AsGa2Al2N5 (R3m, no. 160) by r2SCAN -> lowest optical phonon at the zone centre (negative if imaginary) -82.32 cm⁻¹
strontium calcium cadmium selenide (SrCa4CdSe6) (C2/m, no. 12) by PBEsol -> mean electronic relative permittivity 6.380, long-wavelength refractive index (mean over directions) 2.526
lanthanum scandium selenide (LaScSe2) (P4/mmm, no. 123), constrained to the YScSe2 lattice by HSE06 -> computed band gap 0.00 eV
ordered Sn0.2Ge0.1Si0.7 (R3m, no. 160) by r²SCAN+rVV10 (remark: doubtful: it includes the strain energy of another functional's geometry) -> formation energy 0.13 eV/atom